Task: estimate the HSE06 on r2SCAN+rVV10 geometries result for a free-standing (100) slab of polar orthorhombic (Pca21) ZrO2 with 6 cation layers (polar axis c, with 1 × (O replaced by 2 F) on each face per 26 Å² cell) (remark: not checked against measurements).
Answer: surface energy σ (mean of both faces, relative to the crystal and free HF and H2O at 0 K) -0.12 J/m2, energy with respect to the bulk monoclinic (P21/c) phase and isolated HF and H2O molecules at 0 K 29.2 meV per cation, bulk energy of the parent phase with respect to monoclinic P21/c bulk 62.7 meV per cation, total-energy change per oxygen atom of the bare film replaced by 2 F, with uptake of HF and release of H2O (exothermic if negative) -2.407 eV, vacuum-level difference ΔE_vac between the two sides (absolute value) 0.00 eV and shift in bulk-based ionization potential from the bare-slab value (averaged over both surfaces) 0.44 eV

Task: estimate the harmonic transition-state theory on rev-vdW-DF2 result for the breakup of adsorbed Al(N(CH3)2)Cl into surface-bound AlCl and N(CH3)2 fragments on the Al/Co-terminated (110) face of CoAl (remark: this method missed its lab check on barriers).
Answer: log10 kf(200 °C) in s⁻¹ 6.7, log10 kf(300 °C) in s⁻¹ 7.7, log10 kf(400 °C) in s⁻¹ 8.4 and log10 of the reverse rate coefficient in s⁻¹ per surface site at 300 °C, for unit coverages of the reacting species 9.3

Q: What does PBEsol ΔSCF on r2SCAN+rVV10 geometries give for a surface N atom (bonded to 5 Ti, and to Al of the adsorbate; 0.1 Å above the adsorbate-free surface's top heavy atom) beside intact adsorbed AlMe2Cl on bare TiN(100) surface (coverage 0.86 per nm²) (remark: its lab check passed, but had no case like this)?
A: The Fermi-referenced N 1s XPS binding energy calibrated to a single measured peak is 397.39 eV and the ΔEB(N 1s) relative to the substrate line is -0.05 eV.

Task: estimate the DFT (PBEsol) result for the step along [0-11] (that of faces tilted towards (100)) on the (211) surface of molybdenum (Im-3m) (unreconstructed, one layer high, from the vicinal (311) surface with terraces 7.2 Å wide, for the Mo atom with 8 neighbours within 3.25 Å).
Answer: z − z_bulk (z along the outward normal of the vicinal surface) -0.16 Å, average change from bulk in the lengths of bonds to neighboring atoms -3.2 % and centre of the occupied d band (εd − EF) -2.26 eV

Q: What does LAK on r2SCAN geometries give for a Ga atom (bonded to 4 O; 3.14 Å from the defect) at interstitial H (charge -1; as H on metal; nearest metals In at 1.8 Å, Ga at 1.8 Å, In at 3.1 Å, Ga at 3.1 Å and In at 3.4 Å) in a-InGaZnO (In:Ga:Zn = 3:1:1) (remark: such values missed their lab check; a learned potential made the glass; usually not the lowest form at this charge; the sign means little, as η is near 1)?
A: The ⁷¹Ga quadrupole coupling constant (C_Q) is -8.9 MHz.

Q: What does ωB97M-V//r2SCAN+rVV10 give for the reaction N-H* + AlMe2Cl → N-AlMeCl* + CH4 (first ligand exchange) on AlN(10-10) with NH2 on every surface Al and H on every surface N, one per atom (0.93 nm² cell) (remark: not checked against measurements)?
A: The adsorption energy prior to reaction, negative for binding is -1.81 eV, the ΔE_rxn from the separated reactants to the separated products is -2.62 eV, the energy of reaction from isolated reactants to isolated products, at the best site identified is -2.87 eV, the reaction energy ΔE, separated reactants → adsorbed products (before desorption) is -2.74 eV and the energy required to desorb the gaseous product is 0.12 eV.

Q: What does DFT (r2SCAN) give for the jump of one host Nb atom into a neighboring Nb vacancy in Nb3Al (Pm-3n) (3.18 Å jump with fractional vector -0.25, 0.5, -0.25) (remark: not checked against measurements; the lattice has imaginary phonons in one or more functionals)?
A: The forward hop barrier is 1.37 eV.

Q: What does PBE0-D3(BJ)//ωB97X-D3(BJ) give for the gas-phase dissociative electron attachment e⁻ + AlMe2(SMe) → AlMe(SMe)⁻ + CH3 (remark: not checked against measurements)?
A: The thermochemical onset at 0 K is 2.05 eV.

Q: What does transition-state theory on optB88-vdW//r2SCAN+rVV10 give for the reaction Mo(C6H6)* + H2 → MoH(C6H6)* + H* (with that H on an atom that held the fragment) on amorphous Al2O3 with 7.2 OH per nm², carrying the product of Mo(C6H6)2 → Mo(C6H6)* + C6H6 (1.11 nm² cell, gas at 10 Pa) (remark: not checked against measurements; a lower path may exist; one patch of a glass that a learned potential made; the precursor's own reaction is doubtful; the product can fall back, so it assumes a further step that takes 1 s; the saddle may be that of another motion; the slab has a lower form; with estimated vibrations)?
A: The log10 of the net rate per site in s⁻¹ at 150 °C, ignoring competing reactions is -21.4, the log10 of the net rate per site in s⁻¹ at 250 °C, ignoring competing reactions is -19.5, the log10 of the net rate per site in s⁻¹ at 350 °C, ignoring competing reactions is -18.2 and the log10 of the net rate per site in s⁻¹ at 450 °C, ignoring competing reactions is -17.2.

Q: What does PBEsol on r2SCAN+rVV10 geometries give for anatase-type TiO2 containing 1 oxygen vacancy and 2 Ti-site Y for every 8 formula units (lowest arrangement found, stress-free, space group P1, the ideal anatase cell's axes a ≤ b) (remark: not checked against measurements; the anatase cell is probably only metastable; the anatase cell is partly reconstructed)?
A: The ⟨Z*aa⟩ of Ti is 5.11 e, the average Z*bb(Ti) is 4.91 e, the Born effective charge along c averaged over all Ti ions is 5.10 e, the ⟨Z*aa⟩ of Y is 4.27 e, the average Z*bb(Y) is 3.84 e and the Born effective charge along c averaged over all Y ions is 4.35 e.

Task: estimate the PBEsol on HSE06 geometries result for a copper substitutional on titanium in rutile titania (P42/mnm) (charge +2, spin 5/2, about C1 symmetry, nucleus: O with 3 Ti at 1.92 to 2.09 Å, 3.49 Å from the atom with the most spin, mean of 2 alike) (remark: a lower, rearranged state exists; not a gapped ground state in this method).
Answer: ¹⁷O Fermi contact term -2.18 MHz, ¹⁷O dipolar hyperfine coupling T (A∥ = a_iso + 2T) 1.55 MHz, ¹⁷O CQ -1.44 MHz and local spin population from Voronoi analysis 0.097 electrons

Q: What does ωB97M-V//ωB97X-D3(BJ) give for gaseous Co(CO)2(NO)(CNMe) (name: dicarbonyl(methyl isocyanide)(nitrosyl)cobalt) (remark: not checked against measurements; spin-contaminated)?
A: The adiabatic ionisation energy is 6.70 eV, the adiabatic electron affinity Eea is 0.44 eV and the vertical detachment energy (VDE) of the anion is 1.21 eV.

Task: estimate the r2SCAN+rVV10 result for a Ga atom (in Cl3GaHHfO2; bonded to 2 O, and to 2 O of the surface) of the adsorbed product of the step Ga-O-H* + HfCl4 → Ga-O-HfCl3* + HCl (earlier: GaMe3 binds at O-H and loses Me as CH4, then H2O replaces the grafted group's Me with OH, releasing CH4 (twice)) on α-cristobalite SiO2(101) surface with 4.9 single silanol groups per nm² (coverage 0.61 per nm²) (remark: the product may have lower forms).
Answer: length of the Ga–O bond 1.79 Å, shortest adsorbate–surface Ga–O distance 1.78 Å, d_max(Ga–O) to the surface 2.08 Å and z coordinate relative to the highest non-hydrogen atom of the slab without adsorbate 0.8 Å

Q: What does LAK on r2SCAN geometries give for an O atom (neighbours Zn at 1.99 Å (which has 4 O), In at 2.22 Å (5 O), In at 2.24 Å (6 O), In at 2.24 Å (6 O); 2.52 Å from the defect) with the most spin in its sphere at interstitial H (charge 0; as H on metal; nearest metals Zn at 1.7 Å, Zn at 1.8 Å, In at 2.4 Å, Zn at 3.2 Å and In at 3.3 Å) in amorphous indium-zinc oxide (1:1 In:Zn) (remark: a learned potential made the glass; the structure isn't a minimum in HSE06; this form is never the stable one in HSE06)?
A: The isotropic ¹⁷O hyperfine constant a_iso is -35.6 MHz, the ¹⁷O hyperfine tensor eigenvalue closest to zero is -10.2 MHz, the intermediate-magnitude principal component of the oxygen-17 hyperfine interaction is -10.8 MHz and the largest-magnitude principal component of the oxygen-17 hyperfine interaction is -86.0 MHz.

Q: What does transition-state theory on rev-vdW-DF2//r2SCAN+rVV10 give for tetrakis(dimethylamido)hafnium adsorbed on a full inhibitor layer of N,N-dimethylaniline (bound by PhNMe2 → C8H10N* + ½ H2; 1.9 per nm²) on clean Ru(0001) (1.57 nm² cell, gas at 10 Pa) (remark: not checked against measurements; with estimated vibrations)?
A: The lg θeq for molecular adsorption at 250 °C, with no reactions considered is -8.7.

Task: estimate the transition-state theory on HSE06-D3(BJ)//r2SCAN+rVV10 result for the reaction O-H* + Hf(NMe2)4 → O-Hf(NMe2)3* + HNMe2 (Hf(NMe2)4 = tetrakis(dimethylamido)hafnium) at a full inhibitor layer of pyrrole (bound by pyrrole + OH* → C4H4N* + H2O; 3.3 per nm²), less one molecule per cell, on a-HfO2 with a surface OH coverage of 6.7 per nm² (1.19 nm² cell, gas at 10 Pa) (remark: not checked against measurements; one patch of a glass that a learned potential made; with estimated vibrations).
Answer: −kB d ln k_des/d(1/T) of the gaseous product at 250 °C 1.15 eV and log10 of the rate coefficient for desorption of the gaseous product in s⁻¹ at 250 °C 8.1